Calculated properties

HSE06 on r2SCAN geometries gives an O atom (bonded to 1 In and 2 Ga; 2.72 Å from the defect) at an O vacancy (charge 0; the missing O was bonded to 3 In and 1 Ga; nearest metals In at 1.5 Å, In at 2.1 Å, In at 2.4 Å, Ga at 2.8 Å and In at 3.7 Å) in InGaZnO<sub>4</sub> quenched into the amorphous state at 270 K ps⁻¹ (remark: such values missed their lab check; a learned potential made the glass) an electric quadrupole coupling constant C_Q of the O-17 nucleus of 6.50 MHz.